Computed values

Formula & Symmetry & Theory & Remark & Result \\
\hline
Ag3F4 & P63/m & DFT-r2SCAN & - & average spin moment per Ag atom including induced moments 0.30 μB \\
FeOF (iron oxyfluoride) & I41/a & DFT-r2SCAN & - & average spin moment per Fe atom including induced moments 4.68 μB \\
NiPS & P213 & DFT-r2SCAN & - & average spin moment per Ni atom including induced moments 0.55 μB \\
Ce2NiF10·8H2O & P21/c & r2SCAN+U+rVV10 & - & average spin moment per Ni atom including induced moments 2 μB \\
Pb2CuB2O6 & P21/c & r2SCAN+U & - & average spin moment per Cu atom including induced moments 1 μB \\
NbRb2F6 & P-3m1 & DFT-r2SCAN & - & average spin moment per Nb atom including induced moments 1 μB \\
CrCoI6 & C2/c & DFT-r2SCAN & - & average spin moment per Co atom including induced moments 2.17 μB; average spin moment per Cr atom including induced moments 2.83 μB \\
Ga2Co2Mg & P4/m & DFT-r2SCAN & With all its spins parallel, the crystal lies 49 meV per spin above this order in r2SCAN, which is far less than in the model. So its spins don't follow the model, and none of these values can be relied on & average spin moment per Co atom including induced moments 1.04 μB \\